1. Au4SnSiS6 in Cm, no. 8: GW (G0W0@r2SCAN) calculated E_g^dir 2.218 eV
2. Sr2GaNbO6 in Fm-3m: PBEsol static dielectric constant ε_0 40.5
3. OF2 in I41/amd, at 2 GPa: r2SCAN+D3(BJ) (remark: doubtful: two programs disagree under rVV10) calculated band gap 3.62 eV
4. CdHg3ZnSTe4 in Cm, no. 8: r2SCAN mean separation ⟨d⟩ between cadmium and its 4 closest neighbors 2.725 angstrom, mean separation ⟨d⟩ between mercury and its 4 closest neighbors 2.809 angstrom
5. Lu3ScS3O4 in Amm2, no. 38: r2SCAN m_e* 0.31 m_e
6. brownmillerite-type Sr2In2O5, +0.8% uniaxial strain along [100]: r2SCAN (remark: without LO-TO splitting) highest Γ-point phonon frequency 694 cm^-1
7. SnZrI6 in R-3, no. 148: r2SCAN formation energy from the elements -1.02 eV per atom
8. InGeI2Br in Cm, no. 8: PBEsol (remark: without LO-TO splitting) highest Γ-point phonon frequency 177 cm^-1
9. K2SeSO8 in P1, no. 1: rSCAN (remark: doubtful: it includes the strain energy of another functional's geometry) formation energy from the elements -1.28 eV per atom
10. RhGe2 in I4/mcm: PET-OMAD-S (machine-learned potential) G_Hill 51.45 GPa, Young's modulus E in the Hill approximation 137.4 GPa, elastic constant C11 225.6 GPa, elastic constant C12 101.3 GPa, elastic constant C13 90.74 GPa, elastic constant C33 239.0 GPa
11. AlBNP in Pmm2, no. 25, -1% biaxial strain in the (010) plane: CHGNet 0.3.0 (machine-learned potential) (remark: doubtful: it relaxed to a cell whose proportions differ from the given one's by over 8%; without LO-TO splitting) highest Γ-point phonon frequency 529 cm^-1
12. Hf3Ti3Fe4Ni2 in I4/mmm, no. 139: vdW-DF2 formation energy from the elements -0.39 eV per atom
13. MgHg3ZnS5 in R3m, no. 160: PBEsol (remark: doubtful: the gap is so narrow that the bands may be crossed or inverted) calculated band gap 0.13 eV
14. HfZrTiS6 in P3m1: r2SCAN+D3(BJ) (remark: without LO-TO splitting) highest Γ-point phonon frequency 369 cm^-1
15. HfTiO4 in I41md, no. 109, +3.6% uniaxial strain along [001]: DD-PBE0+SOC calculated E_g^dir 4.127 eV
16. Ca2Ag3Ga in Cm, no. 8: r2SCAN atomic volume 22.5 A^3/atom
17. In4AlGaP4Sb2 in P1: r2SCAN minimum optical phonon frequency ω_min at the Γ point (imaginary modes negative) 48.48 cm^-1
18. Fr2CaZnI6 in P-3m1, no. 164: r2SCAN density 4.948 g/cm³, mean NN distance 3.179 angstrom, cell parameter a 8.405 angstrom, cell length c 7.202 angstrom, average Ca-site bond length (6 nearest neighbors) 3.083 angstrom
19. InAu2Sb in Pm, -1.5% uniaxial strain along [010]: PBEsol (remark: without LO-TO splitting) highest Γ-point phonon frequency 142 cm^-1
20. ScAl4N5 in I-4m2, no. 119: r2SCAN+rVV10 m_e* 0.50 m_e
21. CaAu2P in Cm, no. 8: r2SCAN (remark: without LO-TO splitting) highest Γ-point phonon frequency 345 cm^-1
22. Ta4W2Ti3 in P-3m1, no. 164: PET-MAD-S 1.6 (machine-learned potential) G_Hill 33.30 GPa, Young's modulus E in the Hill approximation 92.50 GPa, elastic constant C11 197.7 GPa, elastic constant C12 114.0 GPa, elastic constant C13 106.2 GPa, elastic constant C33 200.8 GPa
23. Hf2Co3Al in R-3m, no. 166: HSE06 formation energy from the elements -0.13 eV per atom
24. TaTi2SiC4 in P3m1: MACE-MPA-0 (machine-learned potential) G_Hill 59.63 GPa, Young's modulus E in the Hill approximation 159.7 GPa, elastic constant C11 254.8 GPa, elastic constant C12 123.7 GPa, elastic constant C13 115.3 GPa, elastic constant C33 267.2 GPa